Simulation summary

crystal; case; functional; remark; result
amorphous ternary oxide containing gallium and zinc in a mole ratio of 5 to 1; "Ga atom (bonded to 4 O; 3.76 Å from the defect) at interstitial H (charge +1; as a hydroxyl; nearest metals Ga at 2.4 Å, Ga at 2.5 Å, Ga at 2.5 Å, Zn at 3.0 Å and Ga at 3.1 Å)"; r2SCAN; "not checked against measurements; a learned potential made the glass; without the cell's charged background, about 0.2 eV higher per unit of positive charge; with the core hole its sign may differ"; "initial-state Ga 1s binding-energy shift (relative to its element's mean in the defect-free film) 0.01 eV; initial-state Ga 1s binding-energy shift (relative to the same atom without the defect) 0.05 eV"
tetragonal BaTiO3; K on Ti's site; r2SCAN with HSE06 band edges; "the perfect host is probably unstable at 0 K; a charge may not be stable; the host's gap is unsure; the carriers probably lie mostly on the host's atoms"; "transition level above valence band (+1/-3) 0.88 eV; transition level below conduction band (+1/-3) 2.43 eV"
germanium-I; S_Ge–In_Ge complex, at the measured lattice, charge 0, spin 1/2, about C3v symmetry, nucleus: S with 3 Ge at 2.47 to 2.48 Å and 1 In at 2.65 Å, part of the defect, 2.47 Å from the atom with the most spin; HSE06; "the cell is far too small for this state; sensitive to the k-mesh; the isotropic part lacks core polarization"; "isotropic ³³S hyperfine coupling a 272 MHz; axial ³³S hyperfine coupling b (A∥ = a + 2b) 4.40 MHz"
COOH* → CO2* + H* on Rh(211) precovered with 5.6 CO/nm²; cell cross-section 1.07 nm^2; r2SCAN+rVV10//rev-vdW-DF2; "the same calculation in rev-vdW-DF2 missed its lab check on clean surfaces' barriers; the barrier may be too high, as the path starts above the reactants' lowest state; the slab's lower magnetic state isn't used"; "activation barrier from the adsorbed reactant 0.97 eV; reverse activation barrier from the separately adsorbed products 0.81 eV"
initially bare InP(110), after adsorbing 4.1 Br per nm²; 1.47 nm² cell; r2SCAN+rVV10; "a rebuilt layer, which a real surface needn't reach; from a provisional projection"; "mean ICOHP of the intact back bonds to P before the modification (surface In bonded to 1 Br of the added atoms) -4.62 eV; mean ICOHP of the intact back bonds to P after the modification (surface In bonded to 1 Br of the added atoms) -4.21 eV"
clean RuO2(110); ordered monolayer of C6H6O (R-OH → RO* + H*, R = phenyl, H* on a surface anion), areal density 2.55 nm⁻², 1-molecule supercell; rev-vdW-DF2; "not checked against measurements; r2SCAN+rVV10's magnetism here may be an artefact; without spin, though the layer may be magnetic"; "reaction energy per molecule (from the uncoated surface and the gas, negative if favourable) -2.44 eV; reaction energy per area (from the uncoated surface and the gas, negative if favourable) -6.2 eV/nm²"
bare Pd(111) facet; reaction TiCl4 → TiCl3* + Cl* (dissociative adsorption), periodic surface cell, 1.05 nm²; r2SCAN+rVV10; r2SCAN+rVV10's magnetism here may be an artefact; "Ti-Cl distance at the transition state (a bond that the reaction breaks) 2.85 Å; lower bound on the transition state's imaginary frequency 85 cm-1"
hydroxylated m-HfO2(-111) with 2.3 terminal OH, 2.3 bridging OH and 2.3 H2O per nm²; "surface Hf atom (bonded to 6 O, and to O of the adsorbate; 2.0 Å below the adsorbate-free surface's top heavy atom) beside intact adsorbed MoO2Cl2, coverage = 0.76/nm2"; HSE06 ΔSCF on r2SCAN+rVV10 geometries; "its lab check passed, but had no case like this; its calibration, in a metal, may not carry over; a bond of the surface opens; less sure for a transition metal in a compound"; core-level Hf 4f7/2 binding energy (from the vacuum level of the adsorbate-free surface, calibrated to one measured line) 21.07 eV